With DFT (r2SCAN), we obtain for Al2Zn3Sr2 in #12 (remark: metallic, and in good metals electrons carry most of the heat) a Pugh's ratio B/G of 1.85, a longitudinal elastic wave velocity (vl) of 4.25 km/s, a transverse acoustic velocity of 2.38 km/s, a Debye sound velocity vD of 2.65 km/s, a Debye temperature TD of 278 K and a κL,min of 0.62 W/m-K.

Calculations on Pt2Ge3 in #11 with DFT (r2SCAN) (remark: metallic, and in good metals electrons carry most of the heat) yield a Pugh's ratio B/G of 2.69, a longitudinal elastic wave velocity (vl) of 4.04 km/s, a transverse acoustic velocity of 2.01 km/s, a Debye sound velocity vD of 2.26 km/s, a Debye temperature TD of 256 K and a κL,min of 0.65 W/m-K.

Calculations on UCsO3Cl in #11 with DFT (r2SCAN) yield a Pugh's ratio B/G of 1.72, a longitudinal elastic wave velocity (vl) of 2.86 km/s, a transverse acoustic velocity of 1.64 km/s, a Debye sound velocity vD of 1.82 km/s, a Debye temperature TD of 190 K and a κL,min of 0.42 W/m-K.

Calculations on La14ZnIn in P4/mmm with DFT (r2SCAN) (remark: metallic, and in good metals electrons carry most of the heat) yield a Pugh's ratio B/G of 1.50, a longitudinal elastic wave velocity (vl) of 2.84 km/s, a transverse acoustic velocity of 1.69 km/s, a Debye sound velocity vD of 1.87 km/s, a Debye temperature TD of 171 K and a κL,min of 0.33 W/m-K.

With r2SCAN+rVV10, we obtain for BaTlPS4 in #11 a Pugh's ratio B/G of 1.76, a longitudinal elastic wave velocity (vl) of 2.94 km/s, a transverse acoustic velocity of 1.67 km/s, a Debye sound velocity vD of 1.85 km/s, a Debye temperature TD of 185 K and a κL,min of 0.39 W/m-K.

Calculations on Gd3NbO7 in P-1 with DFT (r2SCAN) yield a Pugh's ratio B/G of 1.98, a longitudinal elastic wave velocity (vl) of 6.01 km/s, a transverse acoustic velocity of 3.30 km/s, a Debye sound velocity vD of 3.68 km/s, a Debye temperature TD of 457 K and a κL,min of 1.2 W/m-K.

Calculations on Pd3PtCu4 in P4/mmm with DFT (r2SCAN) (remark: metallic, and in good metals electrons carry most of the heat) yield a Pugh's ratio B/G of 4.45, a longitudinal elastic wave velocity (vl) of 4.44 km/s, a transverse acoustic velocity of 1.85 km/s, a Debye sound velocity vD of 2.09 km/s, a Debye temperature TD of 263 K and a κL,min of 0.81 W/m-K.

With r2SCAN+rVV10, we obtain for Sn3AuSe2 in #139 (remark: metallic, and in good metals electrons carry most of the heat) a Pugh's ratio B/G of 2.45, a longitudinal elastic wave velocity (vl) of 3.52 km/s, a transverse acoustic velocity of 1.81 km/s, a Debye sound velocity vD of 2.03 km/s, a Debye temperature TD of 207 K and a κL,min of 0.47 W/m-K.

With DFT (r2SCAN), we obtain for Nb3Hf2Ge4 in #62 (remark: metallic, and in good metals electrons carry most of the heat) a Pugh's ratio B/G of 1.80, a longitudinal elastic wave velocity (vl) of 5.47 km/s, a transverse acoustic velocity of 3.09 km/s, a Debye sound velocity vD of 3.44 km/s, a Debye temperature TD of 395 K and a κL,min of 0.97 W/m-K.

Calculations on Mn5Ru in Cmmm with DFT (r2SCAN) (remark: metallic, and in good metals electrons carry most of the heat) yield a Pugh's ratio B/G of 2.09, a longitudinal elastic wave velocity (vl) of 4.84 km/s, a transverse acoustic velocity of 2.62 km/s, a Debye sound velocity vD of 2.92 km/s, a Debye temperature TD of 360 K and a κL,min of 0.96 W/m-K.

With DFT (r2SCAN), we obtain for Al6NiY2Si4 in #166 (remark: metallic, and in good metals electrons carry most of the heat) a Pugh's ratio B/G of 1.56, a longitudinal elastic wave velocity (vl) of 6.99 km/s, a transverse acoustic velocity of 4.11 km/s, a Debye sound velocity vD of 4.56 km/s, a Debye temperature TD of 510 K and a κL,min of 1.2 W/m-K.

Calculations on In3AsS2 in #71 with DFT (r2SCAN) (remark: metallic, and in good metals electrons carry most of the heat) yield a Pugh's ratio B/G of 2.07, a longitudinal elastic wave velocity (vl) of 4.29 km/s, a transverse acoustic velocity of 2.32 km/s, a Debye sound velocity vD of 2.59 km/s, a Debye temperature TD of 273 K and a κL,min of 0.62 W/m-K.